YCu5Sn (#62)
functional: PBEsol
density: 8.36 g/cm³
energy above competing phases: 4 meV/atom
states at Fermi level: 0.24 per eV per atom

Ti5Re11 (#221)
functional: r2SCAN
density: 15.99 g/cm³
energy above competing phases: -4 meV/atom
cohesive energy: 7.04 eV/atom
states at Fermi level: 0.31 per eV per atom

Pr4Mg3Ru2 (#10)
functional: r2SCAN
remark: 4f moments left out; the magnetic order is undecided
magnetic moment: 0.0 μB per atom

(10-1)-oriented La2B4O9 surface (#2)
functional: band alignment (HSE06, as a correction to r²SCAN)
remark: about 1.4 eV less on a face of like energy
barrier for holes from GaN by HSE06: 1.60 eV
limiting barrier from GaN by HSE06 at the most stable face: 1.60 eV

(10-11)-oriented Pr2PdZn16 surface (#160)
functional: r2SCAN
surface energy: 1.2 J/m²

C4H6O2N4 (Cmcm)
functional: r²SCAN+rVV10
density: 1.73 g/cm³
energy above competing phases: 77 meV/atom
cohesive energy: 4.79 eV/atom

Ba3Rh4Sn4 (#217), neutral tin vacancy
functional: r2SCAN
change of the net moment by a vacancy: 0.00 μB

(001)-oriented MgSn2O3 surface (#62)
functional: r2SCAN
surface energy: 0.5 J/m²

apatite-type Pb5V3O12F
functional: HSE06
calculated least direct gap: 4.25 eV

(100)-oriented La3AlC3 surface (#62)
functional: r²SCAN+D4
surface energy: 0.6 J/m²

Hf5Al3C (P63/mcm)
functional: r2SCAN
bulk modulus: 125 GPa

Ag2CdIn2Sn (Fmm2)
functional: r²SCAN+rVV10
density: 8.60 g/cm³
energy above competing phases: 48 meV/atom
cohesive energy: 2.74 eV/atom
states at Fermi level: 0.38 per eV per atom

(0001)-oriented Sc3Cu2Ga surface (#164)
functional: r²SCAN+rVV10
surface energy: 1.6 J/m²

Rh3BSb (P63/mmc), (0001) surface
functional: r2SCAN
work function: 4.5 eV

PbDy2Te4 (Pnma)
functional: the study of doping limits (r²SCAN+rVV10, against HSE06's band edges)
p-type doping limit above the valence-band top: 0.16 eV
n-type doping limit below the conduction-band bottom: 0.38 eV

(001)-oriented HfZr5Si4 surface (#83)
functional: r2SCAN
adsorption energy of whole H2O in r2SCAN: -0.92 eV